Ca$_3$Cr$_2$Si$_3$O$_{12}$ [Ia$\bar{3}$d, cubic] was studied in r²SCAN+U, where its calculated band gap equals 3.8 eV.